First-principles data

* Na₂CdIn (space group F-43m, No. 216): r2SCAN meta-GGA magnetic moment 0.00 μB/atom
* Mg3NiO4 (space group R-3m): r2SCAN meta-GGA (remark: the magnetic order is undecided) magnetic moment 0.25 μB/atom